DFT results

crystal  space group  functional  result
vanadium nickel silicide VNiSi  Pnma, no. 62  hybrid DFT (HSE06)  theoretical energy band gap 0.0 eV
Ti2WSi2C5  R3m, no. 160  DFT (PBEsol)  V/N 12 Å^3/atom